First-principles data

DFT-PBEsol run on AuAg3 intermetallic (space group Cmcm), (110) face, 9.9 Å thin film finished: near-Fermi-level density of states (DOS, window half-width ≈ 0.2 eV) = 0.248 states/eV per atom
DFT-HSE06 run on Y2NiGe6 (space group Amm2), (010) surface, 7.9 Å film finished: theoretical bandgap = 0.00 eV
N12 run on Ni2AuCu intermetallic (space group I-4m2), neutral vacant Ni site (site 1 of 2), 32-atom supercell, elemental reference states (remark: doubtful: it includes the strain energy of another functional's geometry) finished: formation enthalpy = 1.06 eV
r2SCAN+SOC run on cesium calcium fluoride Cs4CaF5 (space group I4/m), (001) face, 9.0 Å thin film finished: electron work function = 1.80 eV
SevenNet-l3i5 (machine-learned potential) run on BaLaAu4 intermetallic (space group I-4m2) finished: atomic volume = 27.8 Å^3/atom
DFT-PBEsol run on magnesium carbide MgC2 (space group P4_2/mnm), Rh-on-Mg substitution, 1 of 16 replaced finished: net magnetic moment of the simulation cell (spin only) = 0.996 μB, maximum spin magnetic moment on a single atom = 0.705 μB
r2SCAN+rVV10 run on Pt3Ag (space group P-6m2), neutral N interstitial, 36-atom cell, Pt-rich (remark: doubtful: it includes the strain energy of another functional's geometry) finished: formation enthalpy = 2.67 eV
DFT-PBEsol run on LaVNiP2 (space group I-4m2), neutral P vacancy, 25-atom cell, from the pure elements finished: formation enthalpy = 3.58 eV
DFT-PBEsol run on Sr2HfBiO6 (space group P21/c) finished: bulk elastic modulus = 135 GPa
optB88-vdW run on Ba2GaSn6 intermetallic (space group Fm-3m), (110) face, 10.8 Å thin film (remark: doubtful: the cell's symmetry or starting geometry may have kept it from a lower structure) finished: electron work function = 3.65 eV
HSE06+BSE run on TeSe2 (space group R-3m), sheet, 2 layers finished: E_b (lowest direct exciton) = 0.212 eV, lowest dipole-allowed exciton energy = 1.098 eV
DFT-r2SCAN run on Mg6InGa5 intermetallic (space group C2/m), (010) face, 12.9 Å thin film finished: mean nearest-neighbor separation = 2.916 Å, distance between the top and bottom atomic planes of the slab = 11.19 Å, shortest nearest-neighbor distance = 2.876 Å
DFT-HSE06 run on Cs2Sb2Al2O7 (space group P-3m1), (10-11) surface, 8.7 Å film finished: theoretical smallest direct gap = 3.079 eV
DFT-r2SCAN run on In6NP2As3 (space group P1), neutral vacant In site (site 2 of 6), 24-site supercell finished: theoretical electronic gap between occupied and empty levels = 0.000 eV
rev-vdW-DF2 run on HfTaS2Te2 (space group P3m1), neutral Ta self-interstitial, 24-atom supercell, elemental reference states finished: formation enthalpy = 0.77 eV
DFT (LDA) run on HfTaNb2Ni4Si8 (space group I4mm) finished: net magnetic moment μ = 0.00 μ_B/atom
WC run on Ga2AlBAs4 (010) (space group Cm), 9.6 Å thin film (remark: doubtful: it includes the strain energy of another functional's geometry) finished: specific surface energy = 0.64 J/m²
DFT-HSE06 run on CdGa5Al5O16 (space group Cm), neutral O vacancy (site 12 of 12), 27-atom cell, from the pure elements finished: formation enthalpy = 4.89 eV
GAM run on L10 NiPt (space group P4/mmm), Si substituting for Pt, 1 in 16 finished: near-Fermi-level density of states (DOS, window half-width ≈ 0.4 eV) = 1.307 states/eV per atom, spin polarization near E_F = -58.42 %, net magnetic moment of the simulation cell (spin only) = 16.49 μB, maximum spin magnetic moment on a single atom = 0.798 μB
DFT-r2SCAN run on hafnium platinum germanide Hf2PtGe2 (space group C2/m) finished: cell length a = 10.01 Å, lattice parameter b = 4.038 Å, c lattice constant = 9.834 Å, density ρ = 13.09 g/cm^3, mean nearest-neighbor separation = 2.581 Å, interaxial angle β in the conventional cell = 117.1 degrees
DFT-PBEsol run on Sr3Mg2Al4 intermetallic (space group C2/m), (010) face, 7.2 Å thin film finished: mean nearest-neighbor separation = 2.885 Å, distance between the top and bottom atomic planes of the slab = 6.657 Å, shortest nearest-neighbor distance = 2.553 Å
DFT-PBEsol run on Ti4Ir2Co (space group R-3m) finished: atomic volume = 15.4 Å^3/atom
SCAN+rVV10 run on TlCr5Se8 (space group C2/m), neutral Se-on-Cr antisite (site 1 of 3), 28-atom cell, from the pure elements (remark: doubtful: it includes the strain energy of another functional's geometry) finished: formation enthalpy = 3.45 eV
rev-vdW-DF2 run on vanadium tin selenide VSn3Se8 (space group P-3m1) finished: near-Fermi-level density of states (DOS, window half-width ≈ 0.4 eV) = 0.585 states/eV per atom, spin polarization near E_F = 27.54 %, maximum spin magnetic moment on a single atom = 1.040 μB